## gaseous IrF2Cl, name: chlorodifluoroiridium
binary-encounter-Bethe (BEB) theory on Hartree-Fock orbitals with an ωB97M-V threshold results
remark: not checked against measurements; Hartree-Fock's electronic state may differ from DFT's
maximum of the total ionization cross section σ_ion(E) for electron collisions: 9.16 Å²
electron kinetic energy at the ionisation cross-section peak (E_peak): 94 eV

## gaseous TiOI, name: iodooxotitanium
binary-encounter-Bethe (BEB) theory on Hartree-Fock orbitals with an ωB97M-V threshold results
remark: not checked against measurements; its ionization threshold is unsure; Hartree-Fock's electronic state may differ from DFT's
maximum of the total ionization cross section σ_ion(E) for electron collisions: 10.3 Å²
electron kinetic energy at the ionisation cross-section peak (E_peak): 63 eV

## gaseous AlMe(nBu), name: butyl(methyl)aluminium
binary-encounter-Bethe (BEB) theory on Hartree-Fock orbitals with an ωB97M-V threshold results
remark: not checked against measurements
maximum of the total ionization cross section σ_ion(E) for electron collisions: 17.3 Å²
electron kinetic energy at the ionisation cross-section peak (E_peak): 68 eV

## gaseous N2, name: nitrogen
binary-encounter-Bethe (BEB) theory on Hartree-Fock orbitals with an ωB97M-V threshold results
remark: its ionization threshold is unsure
maximum of the total ionization cross section σ_ion(E) for electron collisions: 2.66 Å²

## gaseous SiH(OH), name: hydrido(hydroxo)silicon
binary-encounter-Bethe (BEB) theory on Hartree-Fock orbitals with an ωB97M-V threshold results
remark: not checked against measurements
maximum of the total ionization cross section σ_ion(E) for electron collisions: 5.57 Å²
electron kinetic energy at the ionisation cross-section peak (E_peak): 67 eV

## gaseous SnEt3Cl, name: chlorotriethyltin
binary-encounter-Bethe (BEB) theory on Hartree-Fock orbitals with an ωB97M-V threshold results
remark: not checked against measurements
maximum of the total ionization cross section σ_ion(E) for electron collisions: 23.7 Å²
electron kinetic energy at the ionisation cross-section peak (E_peak): 70 eV

## gaseous Cu(hfac), name: (hexafluoroacetylacetonato)copper
binary-encounter-Bethe (BEB) theory on Hartree-Fock orbitals with an ωB97M-V threshold results
remark: not checked against measurements; its ionization threshold is unsure; Hartree-Fock's electronic state may differ from DFT's
maximum of the total ionization cross section σ_ion(E) for electron collisions: 17.9 Å²
electron kinetic energy at the ionisation cross-section peak (E_peak): 118 eV

## gaseous CCl, name: chloromethylidyne radical
binary-encounter-Bethe (BEB) theory on Hartree-Fock orbitals with an ωB97M-V threshold results
maximum of the total ionization cross section σ_ion(E) for electron collisions: 4.89 Å²